Calculated properties

substitutional N at the O site in low-density amorphous InGaZnO4 (ρ = 5.53 g/cm³), charge +1, as N bonded to an O, with O bonded to Ga at 1.85 Å, Zn at 2.22 Å, and N bonded to Ga at 1.88 Å, Zn at 1.89 Å, In at 2.13 Å by r2SCAN meta-GGA (remark: a learned potential made the glass) => interatomic distance of the O–N bond 1.505 Å, ω_max of the defect (harmonic, host fixed) 862 cm⁻¹, AIM charge q(O) of that atom -0.89 e, AIM charge q(N) of that atom -0.91 e
N on O's site in amorphous In-Ga oxide (In:Ga = 1:1), charge +1, as N bonded to an O, with O bonded to Ga at 1.89 Å, Ga at 2.05 Å, and N bonded to Ga at 1.92 Å, Ga at 1.96 Å, In at 2.20 Å by r2SCAN meta-GGA (remark: a learned potential made the glass) => interatomic distance of the O–N bond 1.502 Å, ω_max of the defect (harmonic, host fixed) 839 cm⁻¹, AIM charge q(O) of that atom -0.89 e, AIM charge q(N) of that atom -0.93 e